1. ordered Mg0.875Hg0.125S0.25Te0.75 [Pm, no. 6]: LDA (remark: doubtful: it includes the strain energy of another functional's geometry) Mg4STe3–Hg4STe3 mixing energy (R3m endmembers as reference) -8.955 meV per atom